Computed values

Compound	Symmetry	System	Functional	Remark	Result
Al3Zr5	#140	-	r2SCAN	the magnetic order is undecided	largest atomic magnetic moment 0.36 μ_B; μ_0M 0.18 T; magnitude of the spin polarisation of the Fermi-level density of states 31 %; energetic preference for ferromagnetism over the lowest-lying alternative ordering 0.0 meV per magnetic atom
V3NbRh4O16	#1	-	r2SCAN+U	-	ΔH_f -1.87 eV per atom
Hg6Pr	#123	(0 0 1)-oriented surface	r2SCAN	-	γ_surf 0.46 J/m^2
MgCuTmS3	#160	-	r2SCAN+rVV10	4f moments left out	magnetization M 0.00 μ_B/atom
Al2Re2PrC	#123	-	Meep, on r2SCAN	-	polarization contrast ratio of the wire grid at a wavelength of 365 nm 30.1 dB; WGP transmittance T at λ = 365 nm 65 %
Bi13Ta3H4	#51	-	r2SCAN, intrinsic part, bands filled at 300 K	-	spin Hall conductivity σ_SH from the r2SCAN meta-GGA 403 ħ/e S/cm; unconventional spin Hall conductivity (r²SCAN, spin polarisation along the spin flow) 306 ħ/e S/cm
ZrN	#164	-	r2SCAN+rVV10, for the best-conducting or the mean polarisation	above a zero of ε1 at 2.80 eV that is too damped to count	lowest plasmon energy (best-conducting or mean polarization) 14.39 eV
CsLaNi4P4	P4/nmm	-	r2SCAN with the coupling to phonons	-	r2SCAN Sommerfeld coefficient 24.06 mJ/(mol K²)
cubic CdO2	#205	-	PBEsol	-	shear modulus 38 GPa; modulus of elasticity 104 GPa
ZnSc3N	#221	(3 1 0)-oriented surface	r2SCAN	-	γ_surf 1.77 J/m^2
NaAgGaAlO4	P21	-	HSE06	-	calculated lowest direct bandgap 3.19 eV
Ti2Zr2LaSrBa2N8	#99	-	r2SCAN+rVV10	-	calculated electronic band gap 0.00 eV
CrLu2O6	#134	-	r2SCAN	-	density ρ 7.17 g cm⁻³; energy relative to competing phases 5 meV per atom; cohesive energy per atom 6.21 eV per atom
ZrH3	#223	-	r2SCAN	-	bulk modulus B 147 GPa
Ni3NaO6	#12	-	r2SCAN+U	-	bulk modulus B 73 GPa
LuTlO2	#166	-	r2SCAN with independent particles and HSE06's gap, where absorption reaches 1 per μm	by direct transitions alone, 0.22 eV above the indirect gap	absorption onset (α = 1 μm⁻¹) 2.15 eV
Cd3Ge3Mo2O12	#230	-	r2SCAN+U	-	magnetization M 0.00 μ_B/atom
K6LiCu3Si2As6	R32	-	r2SCAN+rVV10	-	ΔH_f -0.47 eV per atom
ZrTe3	#63	-	r2SCAN+D4	-	ΔH_f -0.64 eV per atom
PbPtHf6	#200	-	r2SCAN	-	bulk modulus B 128 GPa
Al4CuZr	#139	(1 1 4)-oriented surface	r2SCAN	-	γ_surf 1.36 J/m^2
wollastonite-type CaGeO3	-	-	r2SCANh	without LO-TO splitting	maximum zone-center phonon frequency (no LO-TO splitting) 963 cm^-1
CaThV2O8	C2/c	-	r2SCAN+U	-	density ρ 4.88 g cm⁻³; energy relative to competing phases 8 meV per atom
Cr2Ca3O8	#15	temperature: 300	Boltzmann equation in the hybrid HSE06	-	mode-averaged relative phonon linewidth ⟨Γ/ω⟩ (HSE06 + BTE, 300 K) 4.26 %; coherence fraction κ_C/κ_L at 300 K (HSE06, BTE) 39.10 %